Computed values

compound, symmetry, case, functional, DOS within ~0.4 eV of EF [states/eV per atom]
orthorhombic TaVAl, "Imma, No. 74", -, DFT (r2SCAN), 0.758
monoclinic Sc3HfTa2P6, "C2/m, No. 12", with the lattice vectors of Sc3HfZr2P6, DFT-PBEsol, 0.399